Calculations on tetragonal Al4Cu5Ta (P4/mmm) with PET-OMat-S (machine-learned potential) yield an atomic volume of 13.5 Å³/atom.
With PET-MAD-S 1.6 (machine-learned potential), we obtain for monoclinic Cd2ZnMgTe4 (Cm) (+3% biaxial strain parallel to (010)) an energy relative to the unstrained structure of 12.90 meV per atom and an average in-plane normal stress (+ tensile, − compressive) of 2.056 GPa.